DFT results

At the r2SCAN on HSE06 geometries level, Fe on Ga's site next to interstitial N in wurtzite GaN in P63mc (charge +1, spin 5/2, about C1 symmetry, nucleus: Ga with 4 N at 1.93 to 1.96 Å, 3.17 Å from the atom with the most spin) (remark: a state with opposed spins is lower; not HSE06's ground state) shows a quadrupole coupling eQVzz/h of ⁶⁹Ga of 4.50 MHz and a net spin on the atom (in its Voronoi cell) of 0.008 electrons.